Computed values

## CuMoO4-III, biaxially strained by -2% in the (001) plane
AM05 results
net magnetization: 0.00 μB/atom